DFT results

compound	symmetry	system	functional	remark	mean electron mass [m_e]	measured
cubic CsH	Pm-3m, no. 221	+2% biaxial strain parallel to (111)	WC	-	0.39	-
BaLi4As2	R-3m	-	SCAN+rVV10	-	0.43	-
LiLuNiPb	F-43m	-	PBEsol	-	0.66	-
monoclinic Mg₃WN₄	C2/m, no. 12	-	PBEsol	-	1.12	-
orthorhombic SbGaO₃	Pnma, no. 62	constrained to the SbInO₃ lattice	r²SCAN	-	1.10	-
tetragonal Cs₂AuH₅	I4mm, no. 107	-2% biaxial strain parallel to (001)	MS2	-	0.75	-
beta-BeO	-	-	LDA	-	0.61	-
monoclinic CuMgAlSe₃	Cm, no. 8	-	PBEsol	-	0.13	-
rhombohedral HfTiFe₃Sb₂	R3m, no. 160	-	LDA (VWN)	doubtful	2.41	-
triclinic In₂AlGaSe₄	P1, no. 1	+1.6% biaxial strain parallel to (010)	r²SCAN	-	0.19	-
TlCaSbCl6	P312	on the lattice of CsCaSbCl6	MS2	-	1.31	-
corundum-type In2O3	R-3c	+2.25% shear strain between [0001] and [1-100]	HSE06	doubtful: the differences between the cells may be largely numerical noise or rounding	0.21	unstrained In2O3 (cubic, Ia-3): electron mass 0.3 m_e